Formula; Symmetry; System; Theory; Near-Fermi-level density of states (DOS, window half-width ≈ 0.4 eV) [states/eV per atom]
Ti2CSi; P63/mmc; Ga substituting for Si, 25% Ga; mBEEF; 0.371
ZrTa2WC4; I-4m2; -; rSCAN; 0.349
Ta-Al compound Ta5Al3; Cmmm, no. 65; In replacing Al (next to 4 Al and 8 Ta), 1/12 substitution; GAM; 0.578
zirconium tantalum silicide ZrTaSi; P4/nmm, no. 129; neutral Zr vacancy, 24 atoms per supercell; optPBE-vdW; 0.607